First-principles data

According to r2SCAN ΔSCF, a Hf atom (bonded to 7 O at 2.04 to 2.25 Å; 3.4 Å into the amorphous HfO2 from the electrode's outer plane) in a stack of amorphous HfO2 capacitor with TiN(001) electrodes and 5.2 excess O atoms per nm² (remark: atoms' shifts narrowly missed their lab check; one small model of the interface; the stack has a lower, rebuilt form; the shift's zero is unsure by a few tenths of an eV; the frozen core made Hf's shifts 21% too large in test molecules) has a Hf 4f core-electron binding energy shift (ΔCEBE), zeroed at the mean for amorphous HfO2 lying 3 to 5.5 Å from the metal of -0.08 eV. At the PBEsol ΔSCF on HSE06 geometries level, a Hf atom (bonded to 5 O at 2.02 to 2.34 Å and 1 Hf at 3.43 Å; 1.9 Å from the defect's centre; 2.2 Å into the amorphous HfO2 from the interface) at an O vacancy (charge 0; 3.1 Å into the amorphous HfO2 from the interface) in a stack of a-HfO2-coated a-Al2O3 (remark: atoms' shifts narrowly missed their lab check; one small model of the interface; the frozen core made Hf's shifts 21% too large in test molecules) shows a ΔBE(Hf 4f) vs. the interior mean of defect-free amorphous HfO2 of 0.07 eV, a Hf 4f core-level shift in the initial-state approximation, relative to the average for atoms inside the amorphous HfO2 in the absence of the defect of 0.37 eV and a core-hole relaxation contribution to the Hf 4f chemical shift vs. the defect-free a-HfO2 interior average of -0.30 eV. According to HSE06 ΔSCF on r2SCAN geometries, a substitutional C impurity at the O site complexed with an O vacancy (CO–VO) in monoclinic hafnium oxide (P2_1/c) (charge -2, on the O site with 4 Hf at 2.14 to 2.25 Å, atom: Hf with 5 O at 2.08 to 2.23 Å and 1 C at 2.12 Å, 2.1 Å from the defect) (remark: such values missed their lab check, which had only other elements; the frozen core may make Hf's shifts 10 to 20% too large) has a ΔBE(Hf 4f) vs. defect-free bulk of -1.97 eV. According to PBEsol ΔSCF on HSE06 geometries, a Hf atom (bonded to 1 H at 1.93 Å and 6 O at 1.96 to 2.42 Å; bonded to the added H; 1.4 Å into the amorphous HfO2 from the interface) at interstitial H (charge -1; 3.0 Å into the amorphous HfO2 from the interface) in a stack of amorphous HfO2 on amorphous SiO2 (remark: atoms' shifts narrowly missed their lab check; one small model of the interface; the frozen core made Hf's shifts 21% too large in test molecules) has a Hf 4f chemical shift relative to the same atom in the absence of the defect of -0.59 eV, an initial-state component of the Hf 4f CLS vs. the same atom in the defect-free cell of -0.47 eV and a final-state relaxation contribution to the Hf 4f BE shift vs. the same atom with no defect of -0.12 eV. According to HSE06 ΔSCF on r2SCAN geometries, a substitutional Mg impurity at the Hf site (MgHf) in HZO (Pc) (polar orthorhombic phase, Hf and Zr in alternate (001) planes, charge -2, atom: Hf with 7 O at 2.05 to 2.28 Å, 3.6 Å from the defect) (remark: such values missed their lab check, which had only other elements; the frozen core may make Hf's shifts 10 to 20% too large) has a ΔBE(Hf 4f) vs. defect-free bulk of -0.44 eV.